1. A15 V₃Ge, under +1.12% shear between [001] and [110]: hybrid DFT (HSE06) DOS within ~0.2 eV of E_F 0.968 states/eV per atom, E_strain -0.344 meV atom⁻¹, shearing stress (τ) 0.163 GPa
2. Ru₃CuAl₄ in Cmmm, no. 65: PET-OMat-S (machine-learned potential) G_H 102.7 GPa, modulus of elasticity (Hill average) 256.4 GPa, isotropic Poisson ratio (VRH) 0.249, speed of sound (longitudinal, polycrystalline) 6.499 km s⁻¹, v_t (polycrystal) 3.759 km s⁻¹, Debye temperature from elastic constants 521.0 K
3. MgAl₂HfO₆ in R3, no. 146: DFT (r2SCAN) incompressibility 200 GPa
4. HfNI (hafnium nitride iodide) in P4/nmm, no. 129: MS-B86bl theoretical energy band gap 2.20 eV
5. Nb₃CoNi₂Si₃ in P3m1, no. 156: DFT (r2SCAN) (remark: doubtful: the average over energy may be far from the value at the Fermi level itself, and can even change the other way) DOS within ~0.2 eV of E_F 0.433 states/eV per atom
6. Sr4AuZn3 in Pmm2, -2% biaxial strain in the (001) plane: HISS+SOC DOS within ~0.2 eV of E_F 0.641 states/eV per atom
7. K₂TaBr₆ in Fm-3m, no. 225, -1.5% (001) biaxial strain: DFT (PBEsol) DOS within ~0.2 eV of E_F 0.852 states/eV per atom, E_strain 1.066 meV atom⁻¹, mean in-plane normal stress in the tension-positive convention -0.379 GPa
8. RhCo₂Ni in Pmm2, no. 25, -0.75% (001) biaxial strain: DFT (r2SCAN) DOS within ~0.2 eV of E_F 0.621 states/eV per atom, average Fermi velocity 3.898 10⁵ m/s, DOS spin polarization near E_F -46.50 %, maximum local spin moment 1.998 Bohr magnetons
9. MgCdSn4O6 in Pm: r2SCAN+D3(BJ) unit-cell edge length a 5.669 angstrom, b-axis lattice constant 3.966 angstrom, unit cell dimension c 9.249 angstrom, volumetric mass density 5.651 g/cm3, avg. NN distance r_NN 2.088 angstrom, conventional-cell β 91.10 degrees
10. YTiF6 in Fm-3m, -1% biaxial strain in the (110) plane: PET-OMat-S (machine-learned potential) V/N 18.0 Å³/atom
11. CsKMoOF₅ in Imm2, no. 44: SevenNet-l3i5 (machine-learned potential) V/N 21.5 Å³/atom
12. ZrIrCuIn in F-43m, no. 216: DFT (PBEsol) incompressibility 170 GPa